compound	symmetry	case	functional	remark	result
m-ZrO2	-	V_Zr, charge -3, spin 1/2, about C1 symmetry, nucleus: Zr with 7 O at 2.07 to 2.25 Å, 3.2 Å from the atom with the most spin	PBEsol on HSE06 geometries	this charge is never the stable one; the isotropic part lacks core polarization	axial ⁹¹Zr hyperfine coupling b (A∥ = a + 2b) -0.11 MHz
gaseous Te(SiH3)2	-	name: bis(silyl)tellurium	ωB97X-D3(BJ)	-	Hirshfeld charge on the Te atom -0.08 e; Hirshfeld charge on each silyl ligand 0.04 e
the reaction Rh(CH3CH(CH2)CH3)F* → RhF* + CH3CH(CH2)CH3* on Al/Rh-terminated RhAl(110)	-	-	harmonic transition-state theory on rev-vdW-DF2	this method missed its lab check on barriers; further bonds break past the saddle	log10 of the forward rate constant in s⁻¹ (200 °C) 4.3; log10 of the forward rate constant in s⁻¹ (300 °C) 5.8; log10 of the forward rate constant in s⁻¹ (400 °C) 6.9; log10 of the backward rate constant in s⁻¹ (300 °C, per site at unit coverages) 11.2
wurtzite AlN	-	Zn hopping between interstitial positions, path: the lowest for long-range travel within one plane, charge 0	PBEsol	a rival form or path lies close; not checked against measurements	migration volume (positive if pressure raises the barrier) 1.6 Å³; slope of the migration barrier with tensile biaxial strain in the (001) plane 13 meV/%; slope of the migration barrier with tensile strain under uniaxial stress along [100] (minimum over orientations) -5 meV/%; slope of the migration barrier with tensile strain under uniaxial stress along [100] (maximum over orientations) 23 meV/%
bixbyite In2O3	-	(N_O–Al_In) defect complex, charge +1, on the In site with 6 O at 2.13 to 2.23 Å, atom: Al with 1 N at 1.93 Å and 5 O at 1.94 to 2.01 Å, part of the defect	PBEsol ΔSCF on r2SCAN geometries	such values missed their lab check, which had only other elements	core-level Al 2p binding-energy shift (relative to Al on In's site at charge 0) 0.24 eV
model native oxide of Cu: Cu2O(100), bridging OH coverage 5.6 per nm²	-	reaction WCl5 → WCl4* + Cl* (with one of the surface's O pulled off it and onto the W, so that the unit has no bond to the surface), surface cell area 1.43 nm², p = 10 Pa	transition-state theory on rev-vdW-DF2//r2SCAN+rVV10	this method missed its lab check on sticking probabilities; a lower path may exist; a lower, reacted state exists; an electron probably moves on adsorption; includes a rearrangement of the surface	log10 of the rate constant of the reaction from the adsorbed state in s⁻¹ (250 °C) 10.5
Cl substituting for Co at the Σ3 (112)[1-10] symmetric tilt grain boundary in fluorite CoSi2	-	0.96 solute atoms per nm²	r2SCAN	-	shortest Cl-Si distance 2.18 Å; Bader charge of the Cl solute -0.96 e; expansion normal to the boundary, relative to the clean one 0.08 Å
clean W(110)	-	reaction HfCp(NMe2)3 → Hf(C5H5)(NMe2)2* + NMe2* (HfCp(NMe2)3 = (cyclopentadienyl)tris(dimethylamido)hafnium) at a full inhibitor layer of acetic acid (bound by AcOH → C2H3O2* + ½ H2; 7.4 per nm²), less one molecule per cell,, surface cell area 1.48 nm², p = 10 Pa	transition-state theory on rev-vdW-DF2//r2SCAN+rVV10	not checked against measurements; from a constrained structure, not a true saddle; the final products' energy is unknown; the inhibitors move aside, over an unknown barrier; with estimated vibrations	log10 of the net rate per site in s⁻¹, ignoring competing reactions (150 °C) -65.2; log10 of the net rate per site in s⁻¹, ignoring competing reactions (250 °C) -54.1; log10 of the net rate per site in s⁻¹, ignoring competing reactions (350 °C) -46.5
Ga-As bond breaking by HCl(aq) in GaAs modeled as a Ga(OH)2(H2O)-AsH2 cluster	-	3 additional explicit water molecules, 1 M preassociated etchant, direct pathway without adduct formation	ωB97M-V/SMD//B3LYP-D4	this method missed its lab check; the change with temperature is unreliable; a lower path may exist; the metal has fewer neighbors than in many solids, so may react far more easily than its film; the metal may hold too few waters; ωB97M-V's barriers on metals are below measured ones	Gibbs energy barrier at 80 °C (largest rise from the reactants or any minimum reached first, even off the path) 90.4 kJ/mol; log10 of the Eyring rate per bond in s⁻¹ (80 °C, 1 mol/L of preassociated etchant) -0.5
clean Co(0001)	-	ordered monolayer of the carboxylic acid C13H26O2 (R-COOH → RCOO* + ½ H2, R = dodecyl), Γ = 4.76 molecules nm⁻², 1/cell	BEEF-vdW on rev-vdW-DF2 geometries	not checked against measurements; uncertain by about 0.2 μB	change in the ferromagnetic slab's spin moment on coating 0.0 μB per molecule
amorphous InZnO_x (In/Zn = 1/3)	-	Zn atom (bonded to 4 O and 1 H; to 5 O without the defect; 1.86 Å from the defect) at interstitial H (charge -1; as H on metal; nearest metals Zn at 1.6 Å, Zn at 1.9 Å, In at 2.9 Å, Zn at 3.0 Å and Zn at 3.0 Å)	LAK on r2SCAN geometries	such values missed their lab check; a learned potential made the glass; usually not the lowest form at this charge	quadrupole coupling C_Q of ⁶⁷Zn -3.9 MHz
gaseous ZrEtCl3	-	name: trichloro(ethyl)zirconium	ωB97M-V//ωB97X-D3(BJ)	not checked against measurements	vertical ionization energy 9.83 eV; adiabatic ionization energy 8.97 eV; vertical electron affinity 0.67 eV; adiabatic electron affinity 1.25 eV; anion vertical detachment energy 1.83 eV
clean Ru(0001)	-	reaction Ru(tmm)(CO)3 → Ru(tmm)(CO)2* + CO* (Ru(tmm)(CO)3 = tricarbonyl(trimethylenemethane)ruthenium) at a full inhibitor layer of aniline (bound by aniline → C6H6N* + ½ H2; 1.9 per nm²), less one molecule per cell,, surface cell area 1.57 nm², p = 10 Pa	transition-state theory on rev-vdW-DF2//r2SCAN+rVV10	not checked against measurements; the product can fall back, so it assumes a further step that takes 1 s; with estimated vibrations	log10 of the net rate per site in s⁻¹, ignoring competing reactions (150 °C) 2.2; log10 of the net rate per site in s⁻¹, ignoring competing reactions (250 °C) 1.8; log10 of the net rate per site in s⁻¹, ignoring competing reactions (350 °C) 1.5
β-Si3N4	P63/m	Si on N's site next to interstitial O, charge 0, spin 1/2, on the N site with 3 Si at a mean 1.74 Å, about C1 symmetry, nucleus: Si with 4 N at 1.71 to 1.74 Å, 3.44 Å from the atom with the most spin	PBEsol on HSE06 geometries	this charge is never the stable one; the isotropic part lacks core polarization	isotropic ²⁹Si hyperfine coupling a -6.42 MHz; axial ²⁹Si hyperfine coupling b (A∥ = a + 2b) -0.41 MHz
amorphous In-Ga-Zn oxide (In:Ga:Zn = 2:1:1)	-	In atom (bonded to 5 O; 3.79 Å from the defect) at interstitial H (charge -1; as a hydroxyl; nearest metals Ga at 2.4 Å, Zn at 2.6 Å, Ga at 2.6 Å, Ga at 2.6 Å and In at 2.9 Å)	HSE06 on r2SCAN geometries	such values missed their lab check, which had only other elements; a learned potential made the glass; the structure isn't a minimum in HSE06; metals trap two of the electrons, and in HSE06 such forms are almost never as stable as charge +1; includes a lasting rearrangement of the glass	quadrupole coupling C_Q of ¹¹⁵In 82 MHz
alpha-BeO	-	Ti_Be	r2SCAN	this charge state isn't settled; may be far off, from a poor partition	Bader charge of the Ti atom (defect charge -2) 0.59 e
OH⁺ + NbO + 2e⁻ fragmentation channel of gas-phase NbO(OH) under electron impact	-	-	CCSD(T)//ωB97X-D3(BJ)	not checked against measurements; some of this molecule's thresholds have a large triples correction	thermochemical threshold energy at 0 K 17.59 eV
cubic-derived (Fm-3m) HfO2 (111) film with 8 layers of metal ions and vacuum on both sides	-	bare surfaces, constrained to its original symmetry	r2SCAN+rVV10	not checked against measurements; keeps its phase only while its symmetry is held; the k-mesh can miss a band edge	ionisation energy (mean of both faces) 7.22 eV; electron affinity (mean of both faces) 2.83 eV; calculated band gap (counting any surface states) 4.4 eV
SiH2Cl2/NiSi(111) (Ni/Si termination, Cp precoverage 1.9 nm⁻²)	-	cell cross-section 1.54 nm^2	RPBE//rev-vdW-DF2	the same calculation in rev-vdW-DF2 missed its lab check on clean surfaces; an adsorbed state may be short-lived	adsorption energy (negative if bound) 0.20 eV
orthorhombic CaPdCd	No. 62	r2SCAN-relaxed structure, b < a < c	LAK	-	ballistic conductance per area (across the (111) plane) 0.513 ×10¹⁵ S/m²
gaseous SnMe3(OAc)	-	-	PBE0-D3(BJ)	-	Sn-C distance (centre to ligand) 2.130 Å; shortest Sn-O distance (centre to ligand) 2.068 Å; longest Sn-O distance (centre to ligand) 2.781 Å; intrinsic atomic orbital charge on the central Sn 1.37 e; Bader charge on the central Sn 1.80 e
bare Cu(111)	-	reaction HfCpCl3 → Hf(C5H5)Cl2* + Cl* (HfCpCl3 = trichloro(cyclopentadienyl)hafnium) at a full inhibitor layer of acetylacetone (enol) (bound by Hacac → C5H7O2* + ½ H2; 2.7 per nm²), less one molecule per cell,, 1.48 nm² cell	optB88-vdW//r2SCAN+rVV10	not checked against measurements; the inhibitors move aside, over an unknown barrier	transition-state energy (relative to the separated reactants) -0.77 eV; activation barrier (from the adsorbed state) 0.10 eV; shift of the transition-state energy by the inhibitor (inhibited less uninhibited surface, each at its best site) -0.13 eV; reaction energy (from the separated reactants to the adsorbed products) -0.92 eV
SnO2 (P42/mnm) doped on the Sn site at an atomic ratio Si/(Si+Sn) of 6.25% (1.7×10²¹ cm⁻³)	-	periodic dopants in charge state q = 0, undoped lattice parameters from r2SCAN, w/o SOC	HSE06 on r2SCAN geometries	this method missed its lab check	calculated change in the band gap on doping (between the host-like band edges) -0.263 eV
an O vacancy near the interface of amorphous Al2O3 on amorphous SiO2	-	1.7 Å into the amorphous SiO2 from interface 1, at a site bonded to 2 Si	r2SCAN	one site in one model; shallow levels aren't counted	stable charge with the Fermi level at the VBM of amorphous Al2O3 2 e; stable charge with the Fermi level at the CBM of amorphous Al2O3 0.00 e
gas-phase reaction LaCl2(NHMe) → LaCl2 + NHMe	-	-	CCSD(T)//PBE0-D3(BJ)	not checked against measurements	bond dissociation enthalpy at 298 K 384.0 kJ/mol
wurtzite AlN with 16.7% In on the cation sublattice	-	(0001) film, +2% biaxial strain, Al40In8N48 SQS cell, homogeneous polarization switching via the h-BN-like structure	LDA	the same calculation in r2SCAN+rVV10 missed its lab check; real films switch at far lower fields	intrinsic coercive field from the path's steepest slope (forward) 30.6 MV/cm; intrinsic coercive field from the path's steepest slope (backward) 30.4 MV/cm
an N dangling bond (backed by three Ga) near the interface of Si3N4 on the polar faces of GaN	-	0.8 Å into the GaN from interface 2, the N face, (000-1), of GaN against Si3N4, total charge 0, reaction: N-H + H′2 → N-H′ + HH′	r2SCAN+rVV10 + transition-state theory with a kT/h prefactor	one path at one site in one model; an end point may not be fully relaxed; more than one step, with one saddle converged; not checked against measurements	log10 of the zero-point-corrected reverse rate per second (at 125 °C) 5.0; log10 of the zero-point-corrected reverse rate per second (at 400 °C) 8.4
low-density a-InGaZnO4 model with ρ = 4.75 g·cm⁻³	-	In atom (bonded to 5 O at 2.03 to 2.31 Å), quenched structure 7, no defects	HSE06 on r2SCAN geometries	such values missed their lab check, which had only other elements; a learned potential made the glass	quadrupole coupling C_Q of ¹¹⁵In -434 MHz
iodine abstraction by the Si-terminated NiSi2(111) surface (SiI2N(C(CH3)(NCH(CH3)2))(CH(CH3)2)* → SiIN(C(CH3)(NCH(CH3)2))(CH(CH3)2)* + I*)	-	-	r2SCAN+rVV10//rev-vdW-DF2	the same calculation in rev-vdW-DF2 missed its lab check	activation barrier from the adsorbed reactant 0.43 eV
gas-phase dissociative ionization e⁻ + AlMe2(dmp) → AlMe(dmp) + CH3⁺ + 2 e⁻	-	dmp: 3-dimethylaminopropyl	PBE0-D3(BJ)//ωB97X-D3(BJ)	not checked against measurements	thermochemical threshold energy at 0 K 13.49 eV
iron–germanium neutral-atom pair in isolation	-	most stable electronic state found, E = 0 for the dissociated atoms	scalar-relativistic ωB97M-V	not checked against measurements	interaction energy (0.25 Å apart) 8743.6 eV; interaction energy (0.3 Å apart) 5688.1 eV; interaction energy (0.35 Å apart) 3911.7 eV; interaction energy (0.4 Å apart) 2644.5 eV; interaction energy (0.45 Å apart) 1824.2 eV; interaction energy (0.5 Å apart) 1296.5 eV
SiO2 on the {0001} faces of 4H-SiC (structural model 4)	-	C atom (bonded to 1 C at 1.53 Å and 3 Si at 1.92 to 2.03 Å; 0.8 Å from the defect's centre; 1.3 Å into the 4H-SiC from the interface at the Si face (0001) of 4H-SiC) at a regular C-C bond (charge +2; 1.2 Å into the 4H-SiC from the interface at the Si face (0001) of 4H-SiC) in a stack	HSE06	one small model of the interface; a bond of the stack has broken	intrinsic-atomic-orbital (IAO) charge of C (ground state) -0.75 e